diamond-cubic Ge [Fd-3m], Au on Ge's site, in its lowest form at each charge
functional: HSE06
remark: the spin is unsure
lowest eigenvalue of the elastic dipole tensor in charge state -1, with the Fermi level at the VBM (positive for lattice expansion): -6.3 eV
elastic dipole P$_{mid}$ (intermediate eigenvalue, positive for outward expansion of the crystal), charge -1, E$_{F}$ = VBM: 5.9 eV
maximum eigenvalue of the elastic dipole tensor P$_{ij}$ for q = -1 and E$_{F}$ = E$_{VBM}$ (positive = expansive): 5.9 eV

zinc-blende GaSb [F-43m], vacancy of Ga next to interstitial H, in its lowest form at each charge
functional: DD-r2SCAN
remark: not checked against measurements
lowest eigenvalue of the elastic dipole tensor in charge state -1, with the Fermi level at the VBM (positive for lattice expansion): -7.7 eV
elastic dipole P$_{mid}$ (intermediate eigenvalue, positive for outward expansion of the crystal), charge -1, E$_{F}$ = VBM: -2.3 eV
maximum eigenvalue of the elastic dipole tensor P$_{ij}$ for q = -1 and E$_{F}$ = E$_{VBM}$ (positive = expansive): -1.7 eV

monoclinic HfO2 [P21/c], Sn on Hf's site next to Y on Hf's site, in its lowest form at each charge
functional: HSEsol
remark: not checked against measurements
lowest eigenvalue of the elastic dipole tensor in charge state -1, with the Fermi level at the VBM (positive for lattice expansion): 5.7 eV
elastic dipole P$_{mid}$ (intermediate eigenvalue, positive for outward expansion of the crystal), charge -1, E$_{F}$ = VBM: 9.1 eV
maximum eigenvalue of the elastic dipole tensor P$_{ij}$ for q = -1 and E$_{F}$ = E$_{VBM}$ (positive = expansive): 16.7 eV

monoclinic ZrO2 [P21/c], Nb on Zr's site next to interstitial H, in its lowest form at each charge
functional: HSE06
remark: the supercell may bias an open shell's anisotropy; not checked against measurements
lowest eigenvalue of the elastic dipole tensor in charge state -1, with the Fermi level at the VBM (positive for lattice expansion): -6.2 eV
elastic dipole P$_{mid}$ (intermediate eigenvalue, positive for outward expansion of the crystal), charge -1, E$_{F}$ = VBM: 1.7 eV
maximum eigenvalue of the elastic dipole tensor P$_{ij}$ for q = -1 and E$_{F}$ = E$_{VBM}$ (positive = expansive): 4.5 eV

HfZrO4 [Pc], C on O's site next to Ta on Hf's site, an ordered alloy, in its lowest form at each charge
functional: r²SCAN
remark: not checked against measurements
lowest eigenvalue of the elastic dipole tensor in charge state -1, with the Fermi level at the VBM (positive for lattice expansion): 0.7 eV
elastic dipole P$_{mid}$ (intermediate eigenvalue, positive for outward expansion of the crystal), charge -1, E$_{F}$ = VBM: 5.7 eV
maximum eigenvalue of the elastic dipole tensor P$_{ij}$ for q = -1 and E$_{F}$ = E$_{VBM}$ (positive = expansive): 7.0 eV

MgO [Fm-3m], Na on Mg's site next to Sc on Mg's site, in its lowest form at each charge
functional: r²SCAN
remark: not checked against measurements
lowest principal elastic dipole moment at charge 0 (positive sign: defect expands the lattice): 8.3 eV
second-largest principal component of the elastic dipole tensor for charge state 0 (positive if the defect expands the lattice): 8.5 eV
largest principal value of the elastic dipole tensor in charge state 0 (positive for lattice expansion): 9.1 eV

bixbyite In$_{2}$O$_{3}$ [Ia$\bar{3}$], N$_{\mathrm{O}}$-Ti$_{\mathrm{In}}$ pair, global-minimum configuration found for each charge state
functional: r²SCAN
remark: not checked against measurements
lowest eigenvalue of the elastic dipole tensor in charge state +2, with the Fermi level at the VBM (positive for lattice expansion): -5.6 eV
elastic dipole P$_{mid}$ (intermediate eigenvalue, positive for outward expansion of the crystal), charge +2, E$_{F}$ = VBM: -2.3 eV
maximum eigenvalue of the elastic dipole tensor P$_{ij}$ for q = +2 and E$_{F}$ = E$_{VBM}$ (positive = expansive): 0.4 eV

zinc telluride ZnTe, Al$_{\mathrm{Zn}}$-Al$_{\mathrm{Zn}}$ pair, global-minimum configuration found for each charge state
functional: DD-r2SCAN
remark: not checked against measurements
lowest principal elastic dipole moment at charge 0 (positive sign: defect expands the lattice): -0.1 eV
second-largest principal component of the elastic dipole tensor for charge state 0 (positive if the defect expands the lattice): 2.6 eV
largest principal value of the elastic dipole tensor in charge state 0 (positive for lattice expansion): 5.0 eV

CuAu-I ordered In$_{0.5}$Ga$_{0.5}$As, Hf$_{\mathrm{Ga}}$, ordered alloy, ground-state structure in each charge state
functional: HSE06
remark: not checked against measurements
lowest eigenvalue of the elastic dipole tensor in charge state +1, with the Fermi level at the VBM (positive for lattice expansion): 2.5 eV
elastic dipole P$_{mid}$ (intermediate eigenvalue, positive for outward expansion of the crystal), charge +1, E$_{F}$ = VBM: 6.5 eV
maximum eigenvalue of the elastic dipole tensor P$_{ij}$ for q = +1 and E$_{F}$ = E$_{VBM}$ (positive = expansive): 6.5 eV

gallium arsenide GaAs, Be$_{\mathrm{Ga}}$-O$_{\mathrm{As}}$ pair, global-minimum configuration found for each charge state
functional: HSE06
lowest principal elastic dipole moment at charge 0 (positive sign: defect expands the lattice): -16.0 eV
second-largest principal component of the elastic dipole tensor for charge state 0 (positive if the defect expands the lattice): -16.0 eV
largest principal value of the elastic dipole tensor in charge state 0 (positive for lattice expansion): -2.5 eV

gallium nitride GaN, Cd$_{\mathrm{Ga}}$-Sn$_{\mathrm{Ga}}$ pair, global-minimum configuration found for each charge state
functional: DD-r2SCAN
remark: not checked against measurements
lowest principal elastic dipole moment at charge 0 (positive sign: defect expands the lattice): 18.2 eV
second-largest principal component of the elastic dipole tensor for charge state 0 (positive if the defect expands the lattice): 19.5 eV
largest principal value of the elastic dipole tensor in charge state 0 (positive for lattice expansion): 19.7 eV

Si, Bi$_{\mathrm{Si}}$-Te$_{\mathrm{Si}}$ pair, global-minimum configuration found for each charge state
functional: DD-r2SCAN
lowest eigenvalue of the elastic dipole tensor in charge state +1, with the Fermi level at the VBM (positive for lattice expansion): 14.8 eV
elastic dipole P$_{mid}$ (intermediate eigenvalue, positive for outward expansion of the crystal), charge +1, E$_{F}$ = VBM: 14.8 eV
maximum eigenvalue of the elastic dipole tensor P$_{ij}$ for q = +1 and E$_{F}$ = E$_{VBM}$ (positive = expansive): 20.2 eV

C [Fd-3m], Al on C's site next to Si on C's site, in its lowest form at each charge
functional: r²SCAN
lowest eigenvalue of the elastic dipole tensor in charge state +1, with the Fermi level at the VBM (positive for lattice expansion): 14.8 eV
elastic dipole P$_{mid}$ (intermediate eigenvalue, positive for outward expansion of the crystal), charge +1, E$_{F}$ = VBM: 58.3 eV
maximum eigenvalue of the elastic dipole tensor P$_{ij}$ for q = +1 and E$_{F}$ = E$_{VBM}$ (positive = expansive): 58.3 eV

zinc-blende SiC, Al$_{\mathrm{Si}}$-V$_{\mathrm{C}}$ pair, global-minimum configuration found for each charge state
functional: DD-r2SCAN
remark: not checked against measurements
lowest principal elastic dipole moment at charge 0 (positive sign: defect expands the lattice): -2.8 eV
second-largest principal component of the elastic dipole tensor for charge state 0 (positive if the defect expands the lattice): -2.1 eV
largest principal value of the elastic dipole tensor in charge state 0 (positive for lattice expansion): 11.4 eV

wurtzite ZnO [P63mc], Ag on Zn's site next to S on O's site, in its lowest form at each charge
functional: HSE06
remark: not checked against measurements
lowest eigenvalue of the elastic dipole tensor in charge state -1, with the Fermi level at the VBM (positive for lattice expansion): 14.6 eV
elastic dipole P$_{mid}$ (intermediate eigenvalue, positive for outward expansion of the crystal), charge -1, E$_{F}$ = VBM: 16.1 eV
maximum eigenvalue of the elastic dipole tensor P$_{ij}$ for q = -1 and E$_{F}$ = E$_{VBM}$ (positive = expansive): 16.8 eV

argutite (GeO$_{2}$), Sn$_{\mathrm{i}}$, ground-state configuration along the migration path
functional: HSE06
remark: not checked against measurements
lowest eigenvalue of the elastic dipole tensor in charge state +4, with the Fermi level at the VBM (positive for lattice expansion): 37.6 eV
elastic dipole P$_{mid}$ (intermediate eigenvalue, positive for outward expansion of the crystal), charge +4, E$_{F}$ = VBM: 38.0 eV
maximum eigenvalue of the elastic dipole tensor P$_{ij}$ for q = +4 and E$_{F}$ = E$_{VBM}$ (positive = expansive): 61.0 eV

rutile SnO$_{2}$, Ag$_{\mathrm{i}}$, ground-state configuration along the migration path
functional: HSE06
remark: the supercell may bias an open shell's anisotropy; not checked against measurements
lowest eigenvalue of the elastic dipole tensor in charge state +2, with the Fermi level at the VBM (positive for lattice expansion): 12.0 eV
elastic dipole P$_{mid}$ (intermediate eigenvalue, positive for outward expansion of the crystal), charge +2, E$_{F}$ = VBM: 17.5 eV
maximum eigenvalue of the elastic dipole tensor P$_{ij}$ for q = +2 and E$_{F}$ = E$_{VBM}$ (positive = expansive): 23.2 eV

wurtzite BeO [P63mc], interstitial Cr, in the lowest form on its migration path
functional: PBEsol
remark: the supercell may bias an open shell's anisotropy; not checked against measurements
lowest principal elastic dipole moment at charge 0 (positive sign: defect expands the lattice): 23.2 eV
second-largest principal component of the elastic dipole tensor for charge state 0 (positive if the defect expands the lattice): 23.5 eV
largest principal value of the elastic dipole tensor in charge state 0 (positive for lattice expansion): 36.3 eV

alpha-quartz SiO$_{2}$ [P3$_{2}$21], Mg$_{\mathrm{Si}}$-Mg$_{\mathrm{Si}}$ pair, global-minimum configuration found for each charge state
functional: HSE06
remark: not checked against measurements
lowest eigenvalue of the elastic dipole tensor in charge state -2, with the Fermi level at the VBM (positive for lattice expansion): -5.2 eV
elastic dipole P$_{mid}$ (intermediate eigenvalue, positive for outward expansion of the crystal), charge -2, E$_{F}$ = VBM: 6.1 eV
maximum eigenvalue of the elastic dipole tensor P$_{ij}$ for q = -2 and E$_{F}$ = E$_{VBM}$ (positive = expansive): 16.6 eV

zinc-blende BN, Au$_{\mathrm{i}}$, ground-state configuration along the migration path
functional: HSE06
remark: not checked against measurements
lowest eigenvalue of the elastic dipole tensor in charge state -1, with the Fermi level at the VBM (positive for lattice expansion): 45.8 eV
elastic dipole P$_{mid}$ (intermediate eigenvalue, positive for outward expansion of the crystal), charge -1, E$_{F}$ = VBM: 62.7 eV
maximum eigenvalue of the elastic dipole tensor P$_{ij}$ for q = -1 and E$_{F}$ = E$_{VBM}$ (positive = expansive): 91.7 eV

cubic BAs [F-43m], Sb on B's site, in its lowest form at each charge
functional: HSE06
remark: not checked against measurements
lowest principal elastic dipole moment at charge 0 (positive sign: defect expands the lattice): 19.1 eV
second-largest principal component of the elastic dipole tensor for charge state 0 (positive if the defect expands the lattice): 19.1 eV
largest principal value of the elastic dipole tensor in charge state 0 (positive for lattice expansion): 28.7 eV

A-La$_{2}$O$_{3}$, Zr$_{\mathrm{La}}$-O$_{\mathrm{i}}$ pair, global-minimum configuration found for each charge state
functional: HSE06
remark: the supercell may bias an open shell's anisotropy; not checked against measurements
lowest eigenvalue of the elastic dipole tensor in charge state +2, with the Fermi level at the VBM (positive for lattice expansion): -0.3 eV
elastic dipole P$_{mid}$ (intermediate eigenvalue, positive for outward expansion of the crystal), charge +2, E$_{F}$ = VBM: 3.0 eV
maximum eigenvalue of the elastic dipole tensor P$_{ij}$ for q = +2 and E$_{F}$ = E$_{VBM}$ (positive = expansive): 8.4 eV

alpha-Al$_{2}$O$_{3}$ [R$\bar{3}$c], Ca$_{\mathrm{Al}}$-Si$_{\mathrm{Al}}$ pair, global-minimum configuration found for each charge state
functional: r²SCAN
remark: the supercell may bias an open shell's anisotropy; not checked against measurements
lowest eigenvalue of the elastic dipole tensor in charge state +1, with the Fermi level at the VBM (positive for lattice expansion): 11.4 eV
elastic dipole P$_{mid}$ (intermediate eigenvalue, positive for outward expansion of the crystal), charge +1, E$_{F}$ = VBM: 14.8 eV
maximum eigenvalue of the elastic dipole tensor P$_{ij}$ for q = +1 and E$_{F}$ = E$_{VBM}$ (positive = expansive): 17.9 eV

fluorite CaF$_{2}$, O$_{\mathrm{F}}$-O$_{\mathrm{F}}$ pair, global-minimum configuration found for each charge state
functional: HSE06
remark: the supercell may bias an open shell's anisotropy; not checked against measurements
lowest eigenvalue of the elastic dipole tensor in charge state +2, with the Fermi level at the VBM (positive for lattice expansion): 5.4 eV
elastic dipole P$_{mid}$ (intermediate eigenvalue, positive for outward expansion of the crystal), charge +2, E$_{F}$ = VBM: 8.1 eV
maximum eigenvalue of the elastic dipole tensor P$_{ij}$ for q = +2 and E$_{F}$ = E$_{VBM}$ (positive = expansive): 11.5 eV